InI, sheet, -1.6% biaxial strain in its plane
functional: DFT-PBEsol
direction-averaged hole mass m_h (harmonic mean): 0.241 m0
strain energy: 3.311 meV/atom
mean in-plane stress (σ_xx + σ_yy)/2 (negative in compression): -0.461 N/m

Ge3Si in R3m
functional: DFT-PBE
remark: doubtful: the gap is so narrow that the bands may be inverted
direction-averaged hole mass m_h (harmonic mean): 0.051 m0

Cu2CaO4 in I41/a, tetragonal, -3% equibiaxial strain in (001)
functional: DFT-r2SCAN
remark: doubtful
direction-averaged hole mass m_h (harmonic mean): 3.795 m0

AlIn4P5 in Imm2, orthorhombic, 2 GPa
functional: DFT-PBE
direction-averaged hole mass m_h (harmonic mean): 0.191 m0

ZrPbO3 in P4mm, tetragonal, +1% equibiaxial strain in (001)
functional: r2SCAN+rVV10
direction-averaged hole mass m_h (harmonic mean): 0.605 m0

SnCS4 in C2/m, monoclinic
functional: DFT-r2SCAN
direction-averaged hole mass m_h (harmonic mean): 0.211 m0

Mg3ZnS3Se in Pmm2, -1% biaxial strain in the (001) plane
functional: GLLB-SC
direction-averaged hole mass m_h (harmonic mean): 0.970 m0

Sn4S5Se3 in Cm, monoclinic, Cm site ordering, fraction of unlike pairs = 33%
functional: DFT (LDA)
remark: doubtful
direction-averaged hole mass m_h (harmonic mean): 0.702 m0

PbZrBa2O6 in P4/mmm, tetragonal
functional: DFT (LDA)
remark: doubtful
direction-averaged hole mass m_h (harmonic mean): 1.107 m0

AgCu2Cl3 in I-4m2
functional: GFN1-xTB (tight binding)
remark: doubtful
direction-averaged hole mass m_h (harmonic mean): 3.345 m0

Li3KH8N4 in I-4, tetragonal
functional: DFT-PBEsol
remark: doubtful
direction-averaged hole mass m_h (harmonic mean): 5.001 m0

AlScGa2O6 in P1, triclinic, +1% equibiaxial strain in (100)
functional: DFT-PBEsol
remark: doubtful
direction-averaged hole mass m_h (harmonic mean): 3.311 m0